Calculated properties

According to DFT (PBEsol), VCrPt₆ (P4/mmm) (biaxially strained by +1.5% in the (001) plane) has a density of states N(E) averaged over approximately EF ± 0.2 eV of 0.981 states/eV per atom, a spin polarization ratio near the Fermi energy of 54.53 %, a highest spin magnetic moment among all atomic sites of 3.036 μB and an avg. in-plane stress (+ = tension) of 5.126 GPa.

According to r²SCAN+D3(BJ), 6R-tantalum diselenide (R3m) (+1% axial strain in the [11-20] direction) has a density of states N(E) averaged over approximately EF ± 0.2 eV of 0.604 states/eV per atom, an E_strained − E_unstrained of 1.001 meV per atom and a σ (uniaxial, tension positive) of 1.430 GPa.

At the DFT (PBEsol) level, Y₃Rh₂Au (P4/mmm) (remark: doubtful) shows a density of states N(E) averaged over approximately EF ± 0.2 eV of 0.553 states/eV per atom.

According to r2SCAN meta-GGA, MnPt₆In (P4/mmm) (+3.6% shear, axes [110] and [001]) has a density of states N(E) averaged over approximately EF ± 0.2 eV of 0.745 states/eV per atom, a spin polarization ratio near the Fermi energy of 13.81 %, a highest spin magnetic moment among all atomic sites of 4.045 μB, an E_strained − E_unstrained of 5.569 meV per atom and a stress in shear of 3.167 GPa.

At the PBEsol+SOC level, plutonium monosilicide (F-43m) (remark: not the ground state) shows a density of states N(E) averaged over approximately EF ± 0.2 eV of 3.883 states/eV per atom, a highest spin magnetic moment among all atomic sites of 4.474 μB, a largest orbital moment magnitude on any atom of 2.838 μB and a relative total energy (Pnma phase taken as zero) of 1280 meV per atom.

At the r²SCAN+D3(BJ)-ATM level, YbPd₂Pt (P4/mmm) (biaxially strained by -0.8% in the (001) plane) (remark: doubtful: the average over energy may be far from the value at the Fermi level itself, and can even change the other way) shows a density of states N(E) averaged over approximately EF ± 0.2 eV of 4.404 states/eV per atom.

At the DFT (PBEsol) level, B2 AgSc (Pm-3m) (+1% biaxial strain in the (001) plane) shows a density of states N(E) averaged over approximately EF ± 0.2 eV of 0.866 states/eV per atom, an average Fermi velocity of 4.299 10⁵ m/s, an E_strained − E_unstrained of 0.529 meV per atom and an avg. in-plane stress (+ = tension) of 0.715 GPa.

At the optB86b-vdW level, TaNb₂Cr₄Mo (Pmmm) shows a density of states N(E) averaged over approximately EF ± 0.2 eV of 0.678 states/eV per atom.

At the MS-B86bl level, IrCo7 (Fm-3m) shows a density of states N(E) averaged over approximately EF ± 0.2 eV of 0.698 states/eV per atom, a spin polarization ratio near the Fermi energy of -45.59 % and a highest spin magnetic moment among all atomic sites of 1.930 μB.

According to DFT-LDA, Zr₅Co (Cmmm) has a density of states N(E) averaged over approximately EF ± 0.2 eV of 1.354 states/eV per atom.

At the DFT (PBEsol) level, Cr₅Mo₄Fe (P4/mmm) shows a density of states N(E) averaged over approximately EF ± 0.2 eV of 0.892 states/eV per atom, a spin polarization ratio near the Fermi energy of 20.55 % and a highest spin magnetic moment among all atomic sites of 1.913 μB.

At the r2SCAN meta-GGA level, Cu₂CoAl₂ (I4/mmm) shows a density of states N(E) averaged over approximately EF ± 0.2 eV of 0.485 states/eV per atom, a spin polarization ratio near the Fermi energy of -46.37 % and a highest spin magnetic moment among all atomic sites of 1.669 μB.

According to r²SCAN+rVV10, CoNiSn (P-62m) has a density of states N(E) averaged over approximately EF ± 0.2 eV of 0.945 states/eV per atom.

According to DFT (PBEsol), V₅Se₄ (I4/m) ([100] axis strained by +4.5%, remaining dimensions unchanged) has a density of states N(E) averaged over approximately EF ± 0.2 eV of 0.736 states/eV per atom, an E_strained − E_unstrained of 17.49 meV per atom and a σ (uniaxial, tension positive) of 8.061 GPa.

According to HSE12+SOC, orthorhombic perovskite strontium molybdate(IV) (Imma) (+1.5% axial strain in the [001] direction) (remark: doubtful) has a density of states N(E) averaged over approximately EF ± 0.2 eV of 0.332 states/eV per atom.

According to DFT-LDA, YScTi₂V₂Ir₄ (C222) (biaxially strained by -4.5% in the (001) plane) has a density of states N(E) averaged over approximately EF ± 0.2 eV of 0.650 states/eV per atom.

According to TM, Y₃Sc₃C₂ (C2/m) (C2/m-type order, 61% pairs of dissimilar atoms) has a density of states N(E) averaged over approximately EF ± 0.2 eV of 1.200 states/eV per atom.

According to OFR2, HfBi (P6₃/mmc) has a density of states N(E) averaged over approximately EF ± 0.2 eV of 0.513 states/eV per atom.

According to HSE06 hybrid DFT, USi3 (Pm-3m) has a density of states N(E) averaged over approximately EF ± 0.2 eV of 0.497 states/eV per atom, an average Fermi velocity of 5.672 10⁵ m/s, a G_Hill of 91.91 GPa, an E_VRH of 228.5 GPa, a stiffness matrix element C11 of 252.2 GPa and a stiffness matrix element C12 of 96.47 GPa.

According to r2SCAN meta-GGA, beta-molybdenum digermanide (I4/mmm) (+1.5% axial strain in the [100] direction) has a density of states N(E) averaged over approximately EF ± 0.2 eV of 0.156 states/eV per atom, an average Fermi velocity of 4.089 10⁵ m/s, an E_strained − E_unstrained of 3.013 meV per atom and a σ (uniaxial, tension positive) of 4.384 GPa.

At the HSE03 level, WHfTe4 (Cm) shows a density of states N(E) averaged over approximately EF ± 0.2 eV of 0.533 states/eV per atom.

At the DFT-LDA level, 1T-vanadium disulfide (P-3m1) (biaxially strained by -0.5% in the (10-10) plane) shows a density of states N(E) averaged over approximately EF ± 0.2 eV of 0.723 states/eV per atom and an average Fermi velocity of 3.182 10⁵ m/s.

According to r²SCAN+SOC, Ta₄W (I4/m) has a density of states N(E) averaged over approximately EF ± 0.2 eV of 1.025 states/eV per atom.

At the DFT (PBEsol) level, Zr₃Ga₂ (P4/mbm) shows a density of states N(E) averaged over approximately EF ± 0.2 eV of 1.053 states/eV per atom.

According to HSE06 hybrid DFT, PdSe (P63/mmc) has a density of states N(E) averaged over approximately EF ± 0.2 eV of 0.391 states/eV per atom.

At the DFT (PBEsol) level, gamma-titanium aluminide (P4/mmm) (+1% axial strain in the [001] direction) shows a density of states N(E) averaged over approximately EF ± 0.2 eV of 0.918 states/eV per atom, an average Fermi velocity of 3.676 10⁵ m/s, an E_strained − E_unstrained of 0.664 meV per atom and a σ (uniaxial, tension positive) of 1.184 GPa.

At the MS-PBEl level, V₆SnSi (Pm-3) (remark: doubtful: the cells may be in different spin or electronic states, so their differences needn't come from the stated change) shows a density of states N(E) averaged over approximately EF ± 0.2 eV of 1.501 states/eV per atom.

According to BLYP, IrSn₂ (Fm-3m) ((001) in-plane biaxial strain of +1.6%, no out-of-plane cell relaxation) has a density of states N(E) averaged over approximately EF ± 0.2 eV of 0.493 states/eV per atom, an average Fermi velocity of 6.665 10⁵ m/s, an E_strained − E_unstrained of 7.151 meV per atom and an avg. in-plane stress (+ = tension) of 2.927 GPa.

At the DFT (PBEsol) level, TiNi₂Pt (P4/mmm) (biaxially strained by +1.5% in the (001) plane) (remark: doubtful: the average over energy may be far from the value at the Fermi level itself, and can even change the other way) shows a density of states N(E) averaged over approximately EF ± 0.2 eV of 0.445 states/eV per atom.

According to r2SCAN meta-GGA, NaIn3 (Pm-3m) (remark: doubtful) has a density of states N(E) averaged over approximately EF ± 0.2 eV of 0.509 states/eV per atom and an average Fermi velocity of 9.506 10⁵ m/s.

At the AM05 level, LaZnSi₂ (P2₁/m) shows a density of states N(E) averaged over approximately EF ± 0.2 eV of 0.363 states/eV per atom.

According to WC, La5As4Sb (I4/mmm) (+0.75% biaxial strain in the (001) plane) has a density of states N(E) averaged over approximately EF ± 0.2 eV of 0.093 states/eV per atom.